- HgSn2Se2Te [P3m1, No. 156]: r²SCAN+SOC average DOS within approximately ±0.2 eV of the Fermi level 0.298 states/eV per atom